Calculated properties

Calculations on the reaction O-H* + Ru(acac)2(CO)2 → O-Ru(acac)(CO)2* + Hacac (Ru(acac)2(CO)2 = bis(acetylacetonato)dicarbonylruthenium) at a full inhibitor layer of (dimethylamino)trimethylsilane (bound by SiMe3(NMe2) + H* → SiC3H9* + C2H7N; 0.7 per nm²) on methylated amorphous SiO2 with 2.8 × 10¹⁴ Si-CH3/cm² and 1.4 × 10¹⁴ OH/cm² (SiOCH model) (simulation cell cross-section 1.45 nm²) with r2SCAN+rVV10 (remark: not checked against measurements; from a constrained structure, not a true saddle; one patch of a glass that a learned potential made; the slab may have a lower form; the top may be a constrained point on the way into the layer) yield an ETS − E(separated reactants) of 1.24 eV and a ΔETS, inhibited minus uninhibited surface, each at its best site of 0.94 eV.